First-principles data

bulk SnO2 (P42/mnm) in which Mo substitutes for 4.17 mol% of the Sn (dopant density 1.1×10²¹ cm⁻³), periodically repeated neutral dopants, lattice constants fixed at the undoped r2SCAN values, no SOC
functional: HSE06 on r²SCAN geometries
remark: not checked against measurements
mean energy of the second-lowest minority-spin Mo d level in the conduction band (above the valence band edge): 5.72 eV
bottom of the second-lowest minority-spin Mo d level in the conduction band (above the valence band edge): 5.63 eV
top of the second-lowest minority-spin Mo d level in the conduction band (above the valence band edge): 5.76 eV
filling of the second-lowest minority-spin Mo d level in the conduction band: 0.0 %
share on Mo of the second-lowest minority-spin Mo d level in the conduction band: 66 %

SnO2:Mo (P42/mnm, 2.08% of Sn sites, [Mo] = 5.7×10²⁰ cm⁻³), periodically repeated neutral dopants, lattice constants fixed at the undoped r2SCAN values, no SOC
functional: r²SCAN
remark: not checked against measurements; dopant states pin the Fermi level, so the carrier count is an estimate
mean energy of the second-lowest minority-spin Mo d level in the conduction band (above the valence band edge): 4.27 eV
bottom of the second-lowest minority-spin Mo d level in the conduction band (above the valence band edge): 4.15 eV
top of the second-lowest minority-spin Mo d level in the conduction band (above the valence band edge): 4.37 eV
filling of the second-lowest minority-spin Mo d level in the conduction band: 0.0 %
share on Mo of the second-lowest minority-spin Mo d level in the conduction band: 52 %

ZnO (P63mc) with Mo on 2.78% of the Zn sites (1.2×10²¹ cm⁻³), periodic array of neutral dopants, at the undoped r2SCAN lattice, site symmetry 3m, no spin-orbit coupling
functional: r²SCAN
remark: not checked against measurements
mean energy of the second-lowest minority-spin Mo d level in the conduction band (above the valence band edge): 3.24 eV
bottom of the second-lowest minority-spin Mo d level in the conduction band (above the valence band edge): 3.20 eV
top of the second-lowest minority-spin Mo d level in the conduction band (above the valence band edge): 3.44 eV
filling of the second-lowest minority-spin Mo d level in the conduction band: 0.0 %
share on Mo of the second-lowest minority-spin Mo d level in the conduction band: 71 %